compound, symmetry, functional, bulk elastic modulus [GPa]
ordered AlAs0.4Sb0.6, "Cm, monoclinic", PET-MAD-S 1.6+D3(BJ) (machine-learned potential), 58